First-principles data

Mg5Zn3 (I4/mmm) by DFT-r2SCAN → enthalpy of formation -0.04 eV per atom